Simulation summary

compound, space group, system, method, remark, binding energy (positive if they attract) [eV]
molybdenum (Mo), Im-3m, "Mg_Mo-O_i pair, cell with 108 lattice sites, defect–defect distance 1.84 Å, 4 bridging host atoms, O 5-fold coordinated to Mo", r2SCAN, "not checked against measurements; the interaction reaches far, so further shells and periodic images may matter", 1.295
nickel monoaluminide (NiAl), Pm-3m, "Cu-O complex (substitutional Cu and off-center substitutional O on two Ni sites), CsCl-type structure, 108-site supercell, pair separation 2.06 Å (ideal site separation 2.86 Å), 4 shared host neighbours, O coordinated by 4 Al", PBEsol on rescaled r2SCAN geometries, not checked against measurements; may include binding to the vacancy beside O, 0.024